Simulation summary

| Crystal | Symmetry | Theory | Result |
|---|---|---|---|
| SnPdCu2 | P4/mmm, no. 123 | r2SCAN meta-GGA | DOS at EF with SOC 0.35 per eV per atom |
| ThCe2Na3Te6 | C2/m, no. 12 | r2SCAN+rVV10 | DOS at EF with SOC 0.72 per eV per atom |
| Y5Sn3 | I4/mcm | r2SCAN meta-GGA | DOS at EF with SOC 0.52 per eV per atom |
| AlMoHf2 | P4/mmm, no. 123 | r2SCAN meta-GGA | DOS at EF with SOC 0.53 per eV per atom |
| AuPd6Fe2 | C2/m, no. 12 | r2SCAN meta-GGA | DOS at EF with SOC 0.64 per eV per atom |
| La6Sn2N | Fm-3m | r2SCAN meta-GGA | DOS at EF with SOC 0.86 per eV per atom |
| Ir6CoCr | P-6m2, no. 187 | r2SCAN meta-GGA | DOS at EF with SOC 0.78 per eV per atom; cohesive energy including spin-orbit coupling 5.89 eV per atom |
| ZnAu4La5 | P4/mmm, no. 123 | r2SCAN meta-GGA | DOS at EF with SOC 0.76 per eV per atom |
| SnIn3La2 | Pmm2, no. 25 | r2SCAN meta-GGA | DOS at EF with SOC 0.42 per eV per atom |
| GaIn3IrSr | Pmma, no. 51 | r2SCAN meta-GGA | DOS at EF with SOC 0.29 per eV per atom |
| AuAg2PdMg4 | R-3m, no. 166 | r2SCAN meta-GGA | DOS at EF with SOC 0.25 per eV per atom |
| TaTiN2 | P4/mmm, no. 123 | r2SCAN meta-GGA | DOS at EF with SOC 0.42 per eV per atom; cohesive energy including spin-orbit coupling 6.93 eV per atom |